Calculated properties

Formula	Space group	System	Theory	Remark	Result
SrAgAl3Ga3	P4mm	(100) biaxial strain, ε_∥ = -1.5%, ε_⊥ = 0	DFT-PBEsol	-	N(E) within ~0.2 eV of E_F 0.244 states/eV per atom; E_strained − E_unstrained 4.648 meV atom⁻¹; half-trace of the in-plane stress tensor (compression negative) -2.606 GPa
AgScInAl	Pmmm	-	DFT-HSE06	-	N(E) within ~0.2 eV of E_F 0.400 states/eV per atom; mean magnitude of the group velocity on the Fermi surface 8.328 10⁵ m/s
Au2PbGa2	P6_3/mmc	-	PBEsol+SOC	doubtful	N(E) within ~0.2 eV of E_F 0.365 states/eV per atom
C40 tantalum disilicide	-	[11-20] axis strained uniaxially by +1%	mTASK	-	N(E) within ~0.2 eV of E_F 0.298 states/eV per atom
Co3Ge2S2	R-3m	-	DFT-r2SCAN	-	N(E) within ~0.2 eV of E_F 0.304 states/eV per atom; spin polarisation of the electronic states near the Fermi level 90.00 %; maximum spin magnetic moment on a single atom 0.389 μB
Sc4CuZnGa2	R-3m	-	DFT-PBEsol	-	N(E) within ~0.2 eV of E_F 0.774 states/eV per atom
RuIr3	Pm-3m	same cell size and shape as FeIr3	DFT-HSE06	-	N(E) within ~0.2 eV of E_F 0.626 states/eV per atom
Ca2PdGa3Al4	P-4m2	-	DFT-r2SCAN	-	N(E) within ~0.2 eV of E_F 0.294 states/eV per atom; arithmetic mean of the Voigt and Reuss shear moduli 33.01 GPa; Young's modulus E in the Hill approximation 85.95 GPa; C11 108.7 GPa; C12 48.15 GPa; C13 50.76 GPa